{"compound": "α-Al2O3", "system": "C at the Al position paired with Ga at the Al position (C_{Al}–Ga_{Al}), global-minimum configuration found for each charge state", "method": "HSE", "remark": "the supercell may bias an open shell's anisotropy; not checked against measurements", "lowest principal value of the elastic dipole (positive if it expands the crystal) (charge +3, Fermi level at the valence band top) [eV]": 2.1, "middle principal value of the elastic dipole (positive if it expands the crystal) (charge +3, Fermi level at the valence band top) [eV]": 3.6, "highest principal value of the elastic dipole (positive if it expands the crystal) (charge +3, Fermi level at the valence band top) [eV]": 35.1}
{"compound": "monoclinic HfO2", "system": "S at the O position paired with Y at the Hf position (S_{O}–Y_{Hf}), global-minimum configuration found for each charge state", "method": "HSE", "remark": "not checked against measurements", "lowest principal value of the elastic dipole (positive if it expands the crystal) (charge -1, Fermi level at the valence band top) [eV]": 2.3, "middle principal value of the elastic dipole (positive if it expands the crystal) (charge -1, Fermi level at the valence band top) [eV]": 18.0, "highest principal value of the elastic dipole (positive if it expands the crystal) (charge -1, Fermi level at the valence band top) [eV]": 31.3}
{"compound": "wurtzite GaN", "system": "Sn at the Ga position paired with interstitial N (Sn_{Ga}–N_{i}), global-minimum configuration found for each charge state", "method": "HSE", "remark": "the pair may not be bound; not checked against measurements", "lowest principal value of the elastic dipole (positive if it expands the crystal) (charge +1, Fermi level at the valence band top) [eV]": 15.8, "middle principal value of the elastic dipole (positive if it expands the crystal) (charge +1, Fermi level at the valence band top) [eV]": 21.3, "highest principal value of the elastic dipole (positive if it expands the crystal) (charge +1, Fermi level at the valence band top) [eV]": 32.5}
{"compound": "alpha-quartz SiO2", "system": "As at the Si position paired with Sn at the Si position (As_{Si}–Sn_{Si}), global-minimum configuration found for each charge state", "method": "r²SCAN", "remark": "not checked against measurements", "lowest principal value of the elastic dipole (positive if it expands the crystal) (charge +1, Fermi level at the valence band top) [eV]": -2.6, "middle principal value of the elastic dipole (positive if it expands the crystal) (charge +1, Fermi level at the valence band top) [eV]": 3.1, "highest principal value of the elastic dipole (positive if it expands the crystal) (charge +1, Fermi level at the valence band top) [eV]": 5.2}
{"compound": "hafnium zirconium oxide (HfZrO4)", "space_group": "Pc, #7", "system": "Sr at the Hf position paired with W at the Hf position (Sr_{Hf}–W_{Hf}), ordered phase of the alloy, minimum-energy defect configuration at each q", "method": "HSE", "remark": "the supercell may bias an open shell's anisotropy; not checked against measurements", "lowest principal value of the elastic dipole (positive if it expands the crystal) (charge -1, Fermi level at the valence band top) [eV]": 8.9, "middle principal value of the elastic dipole (positive if it expands the crystal) (charge -1, Fermi level at the valence band top) [eV]": 13.7, "highest principal value of the elastic dipole (positive if it expands the crystal) (charge -1, Fermi level at the valence band top) [eV]": 18.3}